DFT results

| Formula | Space group | System | Method | Result |
|---|---|---|---|---|
| HfSiO4 | I41/amd | Re on Hf's site | DD-RSH-CAM | distance from the Re atom to its nearest neighbour, O (charge +3) 1.91 Å; displacement of the Re atom from the lattice site (charge +3) 0.00 Å; distance from the Re atom to its nearest neighbour, O (charge +2) 2.00 Å; displacement of the Re atom from the lattice site (charge +2) 0.00 Å; distance from the Re atom to its nearest neighbour, O (charge +1) 1.99 Å; displacement of the Re atom from the lattice site (charge +1) 0.19 Å |
| cubic Dy$_{2}$O$_{3}$ | - | point defect Re$_{Dy}$, Wyckoff 8a site, 6-fold coordinated by O, mean neighbour distance 2.28 Å | r²SCAN | distance from the Re atom to its nearest neighbour, O (charge +4) 1.90 Å; displacement of the Re atom from the lattice site (charge +4) 0.00 Å; distance from the Re atom to its nearest neighbour, O (charge +2) 2.00 Å; displacement of the Re atom from the lattice site (charge +2) 0.00 Å; distance from the Re atom to its nearest neighbour, O (charge -1) 2.22 Å; displacement of the Re atom from the lattice site (charge -1) 0.15 Å |